Calculated properties

- cubic diamond (carbon), substitutional B neighboring substitutional O, charge -2, spin 1/2, about C1 symmetry, nucleus: C with 4 C at 1.47 to 1.55 Å, 1.47 Å from the atom with the most spin, the lower in isotropic coupling's size of 2 such: PBEsol on HSE06 geometries isotropic ¹³C hyperfine coupling a -14.2 MHz, axial ¹³C hyperfine coupling b (A∥ = a + 2b) 0.92 MHz, net spin on the atom (in its Voronoi cell) 0.002 electrons